DFT results

The neutral V_{As} defect (next to 2 Mo, 1 P and 1 W) in W2Mo2P5As3 (Cm, no. 8) (calculated in a cell of 36 atoms) was studied in r2SCAN, where its density of states within about 0.4 eV of the Fermi level equals 0.330 states/eV per atom.
Mg2Pd3Sb (P-3m1) was studied in r2SCAN, where its density of states within about 0.4 eV of the Fermi level equals 0.321 states/eV per atom.
TiMoCN (P-3m1, no. 164) was studied in LDA, where its density of states within about 0.4 eV of the Fermi level equals 0.511 states/eV per atom.
Within optB86b-vdW, Ag6InSb (I4/mmm, no. 139) is found to have a density of states within about 0.4 eV of the Fermi level of 0.273 states/eV per atom.
Bi substituting for W in hP12-WB2 (P63/mmc) (1 in 16) was studied in LDA, where its density of states within about 0.4 eV of the Fermi level equals 0.287 states/eV per atom.
Within HSE03, a neutral N interstitial in Pt6AgSn (P4/mmm) (32-atom cell) is found to have a density of states within about 0.4 eV of the Fermi level of 0.580 states/eV per atom.
Within r²SCAN-L, the As_{Si} defect (next to 3 Co and 6 Zr) in ZrCoSi (P21/m, no. 11) (sublattice concentration 1/12) (remark: doubtful: the average over energy may be far from the value at the Fermi level itself, and can even change the other way) is found to have a density of states within about 0.4 eV of the Fermi level of 0.709 states/eV per atom.
lanthanum copper oxide (La2CuO4) (Cmce, no. 64) was studied in LDA, where its density of states within about 0.4 eV of the Fermi level equals 0.153 states/eV per atom.
The Mg_{Bi} defect in AuBiOS (Cmme, no. 67) (sublattice concentration 1/8) was studied in HSE06, where its density of states within about 0.4 eV of the Fermi level equals 0.103 states/eV per atom.
Within r²SCAN+D3(BJ)+SOC, RuRh5Pd2 (I4/mmm, no. 139) is found to have a density of states within about 0.4 eV of the Fermi level of 1.259 states/eV per atom.
Within HSE06, the Zr_{Ba} defect (site 2 of 2) in Ba3Cu4P4 (P-3m1, no. 164) (sublattice concentration 1/9) is found to have a density of states within about 0.4 eV of the Fermi level of 0.273 states/eV per atom.
Within revTPSS, the Cu_{Ru} defect in CaRu2BGe2 (P4/mmm, no. 123) (sublattice concentration 1/8) is found to have a density of states within about 0.4 eV of the Fermi level of 0.365 states/eV per atom.
Ag3Pd5 (Imm2, no. 44) was studied in LDA, where its density of states within about 0.4 eV of the Fermi level equals 0.990 states/eV per atom.
Within BEEF-vdW, La2PtSi2 (C2/m, no. 12) is found to have a density of states within about 0.4 eV of the Fermi level of 0.662 states/eV per atom.
The Mn_{Mg} defect (next to 12 Mg) in Mg14CuBi (P-6m2, no. 187) (sublattice concentration 1/28) was studied in r2SCAN, where its density of states within about 0.4 eV of the Fermi level equals 0.399 states/eV per atom, its spin polarisation near the Fermi level equals -7.83 %, its net spin moment of the cell equals 3.55 μB and its largest spin moment on one atom equals 4.288 μB.
Within HSE06, the B_{C} defect in Ti4ZnGeC2 (P-6m2, no. 187) (sublattice concentration 1/8) is found to have a density of states within about 0.4 eV of the Fermi level of 0.351 states/eV per atom.
Ba2PtNi (R3m, no. 160) was studied in PBEsol, where its density of states within about 0.4 eV of the Fermi level equals 0.904 states/eV per atom, its spin polarisation near the Fermi level equals -1.24 % and its largest spin moment on one atom equals 0.129 μB.
The N_{O} defect in GdSnO (P4/nmm, no. 129) (sublattice concentration 1/8) was studied in r2SCAN, where its density of states within about 0.4 eV of the Fermi level equals 0.260 states/eV per atom, its spin polarisation near the Fermi level equals 4.21 %, its net spin moment of the cell equals 55.86 μB and its largest spin moment on one atom equals 6.911 μB.
LaRhNiGa2 (P4/nmm, no. 129) was studied in PBEsol, where its density of states within about 0.4 eV of the Fermi level equals 0.598 states/eV per atom.
A Bi atom occupying an Ir lattice site in Ca5Ir3O12 (No. 189) (1-in-6 replacement) was studied in HSEsol, where its density of states within about 0.4 eV of the Fermi level equals 0.250 states/eV per atom.
HfNb11 (C2/m, no. 12) was studied in HSE06, where its density of states within about 0.4 eV of the Fermi level equals 1.168 states/eV per atom.
Within PBEsol, a neutral In vacancy in ScIn2Hf4N7 (C2/m) (28-atom cell) is found to have a density of states within about 0.4 eV of the Fermi level of 0.207 states/eV per atom.
Ni2CuIn2 (P-3m1, no. 164) was studied in HSE06, where its density of states within about 0.4 eV of the Fermi level equals 0.373 states/eV per atom.
Within r2SCAN, rutile MoO2 (P42/mnm) is found to have a density of states within about 0.4 eV of the Fermi level of 0.248 states/eV per atom, a spin polarisation near the Fermi level of 98.33 % and a largest spin moment on one atom of 1.860 μB.